Calculated properties

InGaZnO₄ (amorphous, quench rate = 3 K/ps), Zn atom (bonded to 4 O; to 5 O without the defect; 3.81 Å from the defect) at an O vacancy holding one H (charge -1; as H on metal; the missing O was bonded to 2 In, 1 Ga and 1 Zn; nearest metals In at 1.3 Å, In at 2.1 Å, Ga at 2.3 Å, Zn at 2.7 Å and Ga at 3.4 Å) / r²SCAN (remark: not checked against measurements; a learned potential made the glass; metals trap two of the electrons, and in HSE06 such forms are almost never as stable as charge +1; without the cell's charged background, about 0.2 eV higher per unit of positive charge; with the core hole its sign may differ) / Zn 1s binding energy shift in the initial-state approximation, relative to the Zn mean in the pristine film -0.23 eV / ΔEB(Zn 1s, initial state) with respect to the same site in the defect-free cell -0.09 eV